{"formula": "BiSbTe3", "sg": "R3m", "case": "nanosheet, 2L", "xc": "HSE06", "computed band gap [eV]": 0.83}
{"formula": "CoAl2", "sg": "Fm-3m", "xc": "WC", "computed band gap [eV]": 0.00}
{"formula": "ordered CsI1.5Br0.5", "sg": "Cm", "xc": "mTASK", "computed band gap [eV]": 2.87}
{"formula": "Ti2SnPtSe8", "sg": "C2/m", "xc": "rVV10", "computed band gap [eV]": 0.00}